First-principles data

| crystal | space group | case | functional | remark | result |
|---|---|---|---|---|---|
| GaAlS3 | Cmc2_1, no. 36 | - | HSE06+D3 | - | formation enthalpy -1.04 eV/atom |
| FeNi2P | I-4 | (001) surface | RPBE | - | RPBE adsorption energy of N -0.07 eV; RPBE adsorption energy of O 0.12 eV; RPBE adsorption energy of N relative to that of O -0.19 eV |
| silicon doped with 10^19.15 boron atoms/cm³ and 10^19.1 arsenic atoms/cm³ at a growth temperature of 1200 °C | - | - | VASP (PBEsol with hybrid band edges) | - | log10 hole carrier concentration (cm-3) 18.19; acceptor depth 0.0274 eV; μ − μ_sat -0.348 eV |
| Si with 28% Ge, doped with 10^19.45 cm⁻³ Ga, grown at 700 °C | - | - | Our DFT code (r²SCAN) | an upper limit | log10 of the compensating charge density in cm⁻³ 12 |
| Ba2CeNiO6 | Fm-3m, no. 225 | - | r²SCAN+U | - | formation enthalpy -2.65 eV/atom |
| LiAuO2 | C2/m, no. 12 | - | r²SCAN+rVV10 | - | formation enthalpy -0.96 eV/atom |
| ZnHTe | P3m1 | - | r2SCAN | - | formation enthalpy -0.30 eV/atom |
| CuAl2Te3I | Cm, no. 8 | - | HSE06+D3 | - | computed band gap 2.02 eV |
| MnFeP2 (0 1 1) surface | Pmn2_1, no. 31 | - | RPBE | - | RPBE adsorption energy of H -0.17 eV |
| Ag3Mo2O8 | P-1 | - | r2SCAN | - | maximum local magnetic moment 0.38 μ_B; magnetization 0.00 T; ferromagnetic stabilization energy relative to the lowest competing magnetic order -41 meV per magnetic atom |
| GaAs, doped with 10^17.85 cm⁻³ Zn, grown at 720 °C with anion share 0.38 and 10^−1 bar of hydrogen, annealed at 400 °C | - | - | VASP (PBEsol with hybrid band edges) | in holes, at the solubility limit | log₁₀(doping limit/cm⁻³) 19.55 |
| BiHgO2Cl | P21/m | - | r²SCAN+rVV10 | - | magnetic moment 0.00 μB/atom |